compound & space group & theory & formation energy [eV/atom] \\
\hline
Li₂AuGe & F-43m & r²SCAN & -0.50 \\
RbRuAs & P4/nmm & r²SCAN+rVV10 & -0.43 \\
MgC4O4 & C2/m & r²SCAN & -1.08 \\
BaNi₂Si₂ & I4/mmm & r²SCAN & -0.52 \\
Hg₂AuNbF₆ & P312 & vdW-DF3-opt2 & -2.16 \\
Y2ZnH2 & I4/mmm & PBEsol & -0.62 \\
Ag2Sn & Pnma & r²SCAN & 0.09 \\
CeIrSb & P6₃mc & r²SCAN & -0.92 \\